DFT results

non-crystalline ZrO$_{2}$ layer over a non-crystalline Al$_{2}$O$_{3}$ underlayer, Zr atom (bonded to 6 O at 2.10 to 2.22 Å; 2.2 Å from the defect's centre; 2.6 Å into the amorphous ZrO2 from the interface) at an O vacancy (charge 0; 1.9 Å into the amorphous ZrO2 from the interface) in a stack; PBEsol ΔSCF on HSE06 geometries (remark: atoms' shifts narrowly missed their lab check; one small model of the interface); E$_{B}$ − ⟨E$_{B}$⟩ for Zr 3d (average taken inside the amorphous ZrO$_{2}$ without the defect) -0.76 eV; initial-state Zr 3d CLS vs. the mean line of the defect-free a-ZrO$_{2}$ interior -0.27 eV; final-state relaxation component of the zirconium 3d photoemission shift from the average line inside the amorphous ZrO$_{2}$ before the defect is introduced -0.49 eV
monoclinic ZrO2(010) between TiN(001) electrodes with 5.5 more O per nm², Zr atom (bonded to 6 O at 2.02 to 2.27 Å and 1 Cl at 2.57 Å; bonded to the added Cl; 3.5 Å into the monoclinic ZrO2(010) from the electrode's outer plane) at interstitial Cl (2.3 Å into the monoclinic ZrO2(010) from the electrode's outer plane) in a stack; r2SCAN ΔSCF (remark: atoms' shifts narrowly missed their lab check; one small model of the interface; without the defect, a final state screened by an electron from the metal, up to 1 eV under the poorly screened one; a final state screened by an electron from the metal, up to 1 eV under the poorly screened one); Zr 3d core-level shift (CLS) referenced to the same atom in the defect-free cell 0.03 eV
o-Hf$_{0.5}$Zr$_{0.5}$O$_{2}$(100) on a-Al$_{2}$O$_{3}$, Zr atom (bonded to 6 O at 2.01 to 2.24 Å; 2.4 Å from the defect's centre; 1.5 Å into the orthorhombic Hf0.5Zr0.5O2 from the interface) at an O vacancy (charge +2; at the interface) in a stack; HSE06 ΔSCF (remark: atoms' shifts narrowly missed their lab check; one small model of the interface; the alloy is an ordered stand-in); Zr 3d core-level shift (CLS) referenced to the same atom in the defect-free cell 0.15 eV
monoclinic ZrO$_{2}$, substitutional Al on the Zr site next to substitutional La on the Zr site, charge -2, atom: Zr with 7 O at 2.07 to 2.33 Å, 3.3 Å from the defect; r2SCAN ΔSCF (remark: such values missed their lab check, which had only other elements); ΔBE(Zr 3d) vs. defect-free bulk -0.68 eV; initial-state contribution to the Zr 3d core-level shift relative to the perfect crystal -0.68 eV; final-state relaxation contribution to the Zr 3d BE shift from the perfect-lattice value 0.00 eV
hexagonal La$_{2}$O$_{3}$, substitutional Zr on the La site next to H at an interstitial site, charge -2, atom: Zr with 5 O at 2.06 to 2.22 Å, part of the defect; HSE06 ΔSCF on r2SCAN geometries (remark: such values missed their lab check, which had only other elements); Zr 3d core-level shift with respect to Zr_La in the +1 charge state -2.23 eV
non-crystalline Hf$_{0.5}$Zr$_{0.5}$O$_{2}$ layer over a non-crystalline SiO$_{2}$ underlayer, Zr atom (bonded to 6 O at 1.92 to 2.25 Å; 2.2 Å from the defect's centre; 4.7 Å into the amorphous Hf0.5Zr0.5O2 from the other interface) at an O vacancy (charge +2; 5.6 Å into the amorphous Hf0.5Zr0.5O2 from the interface) in a stack; PBEsol ΔSCF on HSE06 geometries (remark: atoms' shifts narrowly missed their lab check; one small model of the interface; includes a wider rearrangement of the stack); Zr 3d core-level shift (CLS) referenced to the same atom in the defect-free cell 0.44 eV; Zr 3d initial-state shift referenced to the same atom without the defect 0.47 eV; final-state contribution to the Zr 3d core-level shift relative to the same atom without the defect -0.03 eV
ZrSiO4 [I41/amd], N on O's site next to a vacancy of O, charge +3, atom: Zr with 6 O at 2.04 to 2.32 Å and 1 N at 2.38 Å, 2.4 Å from the defect; PBEsol ΔSCF on r2SCAN geometries (remark: such values missed their lab check, which had only other elements); ΔBE(Zr 3d) vs. defect-free bulk 0.91 eV
TiN(111)/orthorhombic Hf$_{0.5}$Zr$_{0.5}$O$_{2}$/TiN(111) stack with 5.6 additional O atoms per nm², Zr atom (bonded to 6 O at 2.05 to 2.26 Å and 1 F at 2.25 Å; bonded to the added F; 3.0 Å into the orthorhombic Hf0.5Zr0.5O2 from the electrode's outer plane that the polarization points away from) at interstitial F (2.1 Å into the orthorhombic Hf0.5Zr0.5O2 from the electrode's outer plane that the polarization points away from) in a stack; r2SCAN ΔSCF (remark: atoms' shifts narrowly missed their lab check; one small model of the interface; the oxide has a head-to-head domain wall; without the defect, a final state screened by an electron from the metal, up to 1 eV under the poorly screened one; a final state screened by an electron from the metal, up to 1 eV under the poorly screened one); Zr 3d core-level shift (CLS) referenced to the same atom in the defect-free cell -0.06 eV